formula, symmetry, method, result
Ag₂AsSe₃, Imm2, r2SCAN+rVV10, nearest neighbours (As–Se) 2.37 Å; nearest neighbours (Ag–Se) 2.61 Å
LiAgHg2Br6, R-3, r2SCAN+rVV10 shifted to the HSE06 gap, refractive index at long wavelengths 2.11; electronic permittivity 4.44; refractive index at 589 nm 2.22; birefringence at long wavelengths 0.306; birefringence at 589 nm 0.385; onset of direct absorption at 1 per μm 2.83 eV
Cu-Au-Ga compound CuAu₂Ga₂, Cmc2₁, r2SCAN meta-GGA, formation energy -0.13 eV/atom
TiGeSi, Cmcm, r2SCAN meta-GGA, bulk modulus 125 GPa
yttrium iron fluoride YFeF₆, R3̄, HSE06 hybrid DFT, calculated band gap 5.61 eV
C₂₀H₃₆NiS₈, P1̄, r2SCAN+rVV10 shifted to the HSE06 gap, refractive index at 589 nm (at 16° from c) 1.50; refractive index at 589 nm (at 32° from b) 1.67; refractive index at 589 nm (at 45° from a) 2.10
yttrium scandium hafnium arsenide YSc₂HfAs₄, P2/m, r2SCAN meta-GGA, interband ε2 (0.5 eV) 3.4; interband ε2 (0.75 eV) 4.2; interband ε2 (1 eV) 6.0; interband ε2 (1.25 eV) 8.1; interband ε2 (1.5 eV) 8.5; interband ε2 (2 eV) 9.8
Ga₃PdScY₂Ge₂, Amm2, r2SCAN meta-GGA, volume 19.1 Å³/atom
lanthanum manganese zirconium sulfide La₂MnZrS₆, P2₁/c, r2SCAN meta-GGA, mean Bader charge (La) 1.96 e; mean Bader charge (Mn) 1.30 e; mean Bader charge (Zr) 2.19 e; mean Bader charge (S) -1.23 e
lanthanum manganese indium sulfide LaMnInS₃, P2₁/m, r2SCAN+rVV10, hole mass (at 4° from [10−1]) 1.0 m_e; hole mass (at 19° from [101]) 2.0 m_e; hole mass (along b) 3.5 m_e
Tl2Pb2NpO6, C2/m, r2SCAN meta-GGA, effective density of valence states at 300 K 1.3e+21 per cm³; distance to the next valence band of its spin 0.22 eV; distance to the valence top of the other spin 0.30 eV
Co₂CaCP, Cmcm, r2SCAN meta-GGA, wavelength (dip in reflectance) 510 nm; reflectance (dip in reflectance) 47 %
C26H20Mn2N4O12P2, P-1, r2SCAN+rVV10, calculated least direct gap 1.27 eV
Cr₆C₃N, C2/m, r2SCAN meta-GGA, plasma frequency 1.76 eV; rms Fermi velocity 1.48 ×10⁵ m/s; resistivity times mean free path 26.1 ×10⁻¹⁶ Ω m²; lowest plasma frequency 1.61 eV; highest plasma frequency 1.86 eV; resistivity times mean free path along best axis 23.0 ×10⁻¹⁶ Ω m²
calcium cerium thorium nitride Ca₃Ce₂ThN₆, C2/m, r2SCAN shifted to the HSE06 gap, refractive index at long wavelengths 2.65; electronic permittivity 7.02; refractive index at 589 nm 2.98; birefringence at long wavelengths 0.233; birefringence at 589 nm 0.362; onset of direct absorption at 1 per μm 2.47 eV
Ca2LaAlN, P4/mmm, r2SCAN meta-GGA, bulk modulus 59 GPa